formula & symmetry & theory & remark & result \\
\hline
Tl3CrMoCl9 & R3m & r2SCAN & - & formation energy -1.3 eV/atom \\
ZnHfN2 & Pna21 & r2SCAN & - & net magnetic moment 0.0 μB/atom \\
cubic RbTaO3 & - & an optimally tuned hybrid (PBE-based) & - & tuned share of exact exchange at short range 23.9 %; spread of the Wannier function that it's tuned on 1.52 Å² \\
Cs2PdI2Br4 & Imm2 & HSEsol & - & net magnetic moment 0.0 μB/atom \\
LiReO4 & Cmcm & HSE06 & - & computed least direct gap 5.48 eV \\
MgPdCuIn & F-43m & r2SCAN & - & shear modulus 37 GPa; Young's modulus 99 GPa \\
Sm3Y3MoTe2 & P-62m & r2SCAN & - & density 6.90 g/cm³; energy above competing phases 53 meV/atom; states at Fermi level 1.01 per eV per atom \\
Ce3Ni7Al13Ge6 & R3m & r2SCAN & the magnetic order is undecided & net magnetic moment 0.1 μB/atom \\